cubic Ba2CeTcO6 (Fm-3m, #225) by r²SCAN shifted to the HSE06 gap -> α at 589 nm (direct transitions only) 0.00 per μm, maximum theoretical PV efficiency for a 0.5-micrometer-thick absorber (direct absorption only) 7.9 %
Ag2Au5Al (Pbam) by r²SCAN -> theoretical SOC-corrected band gap 0.00 eV
monoclinic C15H15CuNO5 (P2_1, #4) by r²SCAN+rVV10 -> a-axis hole effective mass 7.9 m_0
Y3Rh2Sn3 (Cmcm) by r²SCAN -> plasma frequency 2.85 eV, rms electron group velocity at EF 3.66 ×10⁵ m/s, bulk resistivity × electron mean free path 24.5 ×10⁻¹⁶ Ω m², smallest intraband plasma frequency 2.21 eV, ħω_p (max) 3.76 eV, electrical resistivity times electron mean free path (ρ·λ) for transport along the best axis 16.2 ×10⁻¹⁶ Ω m²
FeP2O7 (P21) by r²SCAN+U -> density of states effective mass for electrons 5.6 m_0, effective conduction band density of states (300 K) 3.3e+20 per cm³, E(next same-spin CB) − E(lowest CB) 2.77 eV, effective mass (holes) 3.9 m_0, valence-band density-of-states effective mass 5.0 m_0, NV (300 K) 2.8e+20 per cm³
Y2Sc2Si2N (I4/mmm) by r²SCAN -> principal EFG component Vzz at the Y site -4.17 ×10²¹ V/m², EFG asymmetry parameter η at the Y site 0.00, principal EFG component Vzz at the Sc site -9.17 ×10²¹ V/m², EFG asymmetry parameter η at the Sc site 0.15, absolute value of eQV_zz/h at the scandium nucleus 48.8 MHz, position of the highest-frequency peak in the scandium NQR spectrum 10.4 MHz
monoclinic Y8RhAg2 (C2/m, #12) by r²SCAN -> ΔEf -0.3 eV atom⁻¹
monoclinic MnH2I2 (C2/m, #12) by r²SCAN+U+rVV10 -> manganese 3d occupation number per atom 5.2, mean energy of the filled manganese 3d states measured from the valence band edge -3.93 eV, hydrogen 1s occupation number per atom 1.0, mean energy of the filled hydrogen 1s states measured from the valence band edge -4.85 eV, iodine 5p occupation number per atom 5.5, mean energy of the filled iodine 5p states measured from the valence band edge -1.99 eV
tetragonal Rb3TiOF5 (I4mm, #107) by r²SCAN shifted to the HSE06 gap -> refractive index extrapolated to infinite wavelength 1.51, ε∞ 2.28, n at 589 nm 1.52, optical anisotropy Δn in the long-wavelength limit 0.104, Δn(589 nm) 0.113, Abbe coefficient 59
trigonal AcCrUO6 (P-31c, #163) by r²SCAN+U -> distance between the nearest chromium and oxygen atoms 2.00 angstrom, distance between the nearest uranium and oxygen atoms 2.08 angstrom, distance between the nearest actinium and oxygen atoms 2.54 angstrom
SrN2I2 (C2/m) by r²SCAN shifted to the HSE06 gap with spin–orbit coupling -> RI at 589 nm (5° from the c axis) 1.72, refractive index along the b axis at 589 nm 1.75, refractive index at 589 nm nearly normal to the bc plane 1.80
NbSn5 (Pmma) by r²SCAN -> worst-axis ρ0λ 29.5 ×10⁻¹⁶ Ω m²